{"formula": "C2H8NO6P", "sg": "P2_1/c", "xc": "r2SCAN+rVV10", "electron density of states mass [m_e]": 20, "effective density of conduction states at 300 K [per cm³]": 2.3e+21, "distance to the next conduction band [eV]": 0.00, "hole mass [m_e]": 13, "hole density of states mass [m_e]": 10, "effective density of valence states at 300 K [per cm³]": 8.1e+20}